GFN1-xTB (tight binding) gives tungsten molybdenum sulfide (W2MoS6) [Cm, No. 8] ((001)-plane biaxial strain: -1.2%) a harmonic mean of the directional hole effective masses of 0.646 m0, a strain energy per atom of 2.257 meV/atom and an average in-plane stress (tensile positive) of -1.841 GPa.
r2SCAN meta-GGA predicts that strontium aluminum zirconium oxide (SrAl2ZrO6) [P4/mmm, No. 123] (at 6 GPa) has a harmonic mean of the directional hole effective masses of 0.796 m0.
mBJ predicts that 15R-SiC ((0001)-plane biaxial strain: +1%) has a harmonic mean of the directional hole effective masses of 0.612 m0. As measured, unstrained SiC (phase not stated) has a hole mass of 1 m_e (mean value).
GLLB-SC gives TlInS2 [R-3m] a harmonic mean of the directional hole effective masses of 0.339 m0.
r2SCAN meta-GGA predicts that MgGeZnO3 [P3m1, No. 156] (using the MgCdZnO3 cell parameters) has a harmonic mean of the directional hole effective masses of 4.698 m0.
GGA-PBE predicts that Ba2ZrSi2O8 [P4bm] (remark: doubtful) has a harmonic mean of the directional hole effective masses of 3.146 m0.
GGA-PBE gives ordered In0.5Ga0.5AlO3 [R3, No. 146] ((0001)-plane biaxial strain: -1%) (remark: doubtful) a harmonic mean of the directional hole effective masses of 2.078 m0.
GGA-PBE gives ordered Ti0.25Zr0.75O2 [I4/mmm, No. 139] (using the HfZr3O8 cell parameters) (remark: doubtful) a harmonic mean of the directional hole effective masses of 0.707 m0.